Simulation summary

We ran rev-vdW-DF2 on the band of the C-C stretch of CH bonded to two C (mixed with the bend of CH bonded to two C; the 3rd highest in wavenumber of 4 such; one mode per cell) at the reacting site after the step O-H* + SiPh(OMe)3 → O-SiPh(OMe)2* + MeOH on amorphous SiO2 with 4.1 OH per nm² (1.5 nm² cell) (remark: such values missed their lab check in r2SCAN+rVV10; one small patch, and a learned potential made the glass; the product may have lower forms) and found that its wave number (harmonic) is 1294 cm^-1.